First-principles data

Pd5PbSb (space group P4/mmm) was studied in HSEsol, where its density of states N(E) averaged over approximately EF ± 0.2 eV equals 0.289 states/eV per atom.